Calculated properties

LiMnVF6 (space group P42nm) by r2SCAN+U shifted to the HSE06 gap → refractive index at 589 nm (across c) 1.51, refractive index at 589 nm (along c) 1.53
KFeCl3 (space group Pnma) by r2SCAN+U → bulk over shear modulus 1.83, longitudinal sound speed 3.98 km/s, transverse sound speed 2.24 km/s, mean sound speed 2.49 km/s, Debye temperature 257 K, minimum lattice thermal conductivity 0.57 W/(m K)
Hf6PtSb2 (space group P-62m) by r2SCAN meta-GGA → absorption of a small sphere in water (400 to 700 nm) 14 μm²/μm³, absorption of a small sphere in water (700 to 1350 nm) 4.2 μm²/μm³
La2Au3Al5 (space group Ibam) by r2SCAN meta-GGA → mean Bader charge (La) 1.52 e, mean Bader charge (Au) -2.69 e, mean Bader charge (Al) 1.00 e
FrSc5Te8 (space group C2/m) by r2SCAN+rVV10 → energy above hull 0.0 meV/atom, density 5.47 g/cm³, formation energy with spin-orbit coupling -1.475 eV/atom
Y5Fe2Te2 (space group Cmcm) by r2SCAN+rVV10 → resistivity times mean free path along worst axis 215 ×10⁻¹⁶ Ω m²
C14H17N3O5 (space group P-1) by r2SCAN+rVV10 → electrons per atom (filled shells, C 2p) 2.7, band centre from the valence band top (filled shells, C 2p) -5.26 eV, electrons per atom (filled shells, H 1s) 0.6, band centre from the valence band top (filled shells, H 1s) -6.17 eV, electrons per atom (filled shells, O 2p) 4.7, band centre from the valence band top (filled shells, O 2p) -3.55 eV
Sr4CoO6 (space group R-3c) by r2SCAN+U → electron mass (in the ab plane) 3.3 m_e, electron mass (along c) 4.1 m_e
Ag2HgSeBr2 (space group Cmc21) by HSE06 hybrid DFT → computed band gap 2.1 eV
Sn2Sb2Te5 (space group P-3m1) by r2SCAN+rVV10 → shear modulus 23.8 GPa, Young's modulus 58.4 GPa, Poisson ratio 0.23, density 6.39 g/cm³, hydrostatic bulk modulus 34.3 GPa, universal anisotropy index 1.7
SrAu(SeO3)2 (space group C2/c) by r2SCAN meta-GGA → nearest neighbours (Se–O) 1.67 Å, nearest neighbours (Au–O) 2.14 Å, nearest neighbours (Sr–O) 2.60 Å
CsNaTiF6 (space group Pbcm) by r2SCAN meta-GGA → r2SCAN gap without the coupling 5.39 eV
CeSbBr6 (space group C2/m) by r2SCAN+rVV10 shifted to the HSE06 gap → onset of direct absorption at 1 per μm 4.59 eV, computed onset above band gap 1.41 eV, onset of direct absorption at 10 per μm 5.09 eV, direct absorption at 589 nm 0.00 per μm, efficiency of an ideal solar cell 0.5 μm thick by direct absorption 0.1 %
CaMg2NpO6 (space group R3) by r2SCAN+U → sizes of spin moments (with spin-orbit coupling, Np) 0.99 μB, net spin moment (with spin-orbit coupling) 0.95 μB per formula unit
ZrTiCSb (space group P-6m2) by r2SCAN meta-GGA → interband ε2 (3 eV) 12, interband ε2 (5 eV) 11
InGeWO6 (space group P42nm) by r2SCAN+U → electron mass (in the ab plane) 1.5 m_e, electron mass (along c) 15 m_e